First-principles data

1. orthorhombic Y8O3N3 (C222, no. 21): r2SCAN average distance between O and its 6 nearest neighbours 2.433 Å
2. Ba4InO, thin (001)-oriented layer, thickness t ≈ 9 Å (ordered-cell indices): LDA computed bandgap 0.00 eV
3. orthorhombic titanium monosilicide(010) (Cmmm, no. 65), t_film = 8.3 Å: r2SCAN average nearest-neighbor distance ⟨dNN⟩ 2.639 Å, vertical distance between the film's topmost and bottommost nuclei 6.183 Å, minimum interatomic distance 2.638 Å
4. monoclinic Ir2Pt2Ni3 (C2/m, no. 12): r2SCAN density 17.03 g/cm3, average nearest-neighbor distance ⟨dNN⟩ 2.557 Å, average distance between Ni and its 12 nearest neighbours 2.644 Å
5. cubic Mg2Sc6C (Fm-3m, no. 225), neutral Vac(Sc) center, simulation box of 36 atoms: HSEsol N(E) within ~0.4 eV of EF 0.686 states/eV per atom
6. beta-HCoO2(10-10), t_film = 5.8 Å: PBEsol work function φ 5.74 eV
7. tetragonal Ca2Zn7In (P-4m2, no. 115), Ni(Zn) center (site 3 of 5), with 7.14% nickel: r²SCAN+SOC N(E) within ~0.4 eV of EF 0.452 states/eV per atom
8. orthorhombic Ba2Se3(010) (Cmc2_1, no. 36), t_film = 4.4 Å: PBEsol specific surface energy 0.25 J m⁻²
9. orthorhombic Pd2PtSn2(100) (Cmc2_1, no. 36), t_film = 4.3 Å: LDA N(E) within ~0.2 eV of EF 0.664 states/eV per atom
10. monoclinic ScGa4Al3N8 (Cm, no. 8), neutral O(i) center, simulation box of 32 atoms: r2SCAN computed largest energy gap near the Fermi level 3.236 eV, computed HOMO-LUMO gap 3.236 eV
11. AsP3 (Pm), sheet, 2 layers: LDA (remark: doubtful) E_vac − E_CBM 4.19 eV
12. monoclinic Na4AgCuP2 (C2/m, no. 12), Hg(Cu) center, substituted fraction x = 1/4: HSE06 computed largest energy gap near the Fermi level 0.876 eV, computed HOMO-LUMO gap 0.000 eV
13. cubic HfAuCu4 (F-43m, no. 216), neutral Vac(Au) center, simulation box of 24 atoms: r²SCAN+rVV10 N(E) within ~0.4 eV of EF 0.437 states/eV per atom
14. trigonal La3Y2LuO9 (P3m1, no. 156), neutral Vac(O) center (next to 4 La), supercell size: 45 atoms, reference: pure elements: r2SCAN formation energy 6.83 eV
15. tetragonal Hf4PdCu(110) (P4/mmm, no. 123), t_film = 6.7 Å: r²SCAN+D3(BJ)-ATM work function φ 3.90 eV
16. Sc3Rh2PdGa3 (P-62m), (10-10) surface, 12.4 Å film: PET-OMat-S (machine-learned potential) specific surface energy 1.52 J m⁻²